Simulation summary

β-Si₃N₄(0001) with NH₂ and NH coverages of 6.0 and 6.0 nm⁻², band of the N-H stretch of hydrogen-bonded NH bonded to two Si (mixed with the N-H stretch of weakly hydrogen-bonded NH bonded to two Si; one mode per cell) at the reacting site after the step Mo(CO)6 → Mo(CO)5* + CO, simulation cell of 1.5 nm² / rev-vdW-DF2 (remark: not checked against measurements; the product may have lower forms) / infrared intensity per cell for polarization perpendicular to the surface: 15 km/mol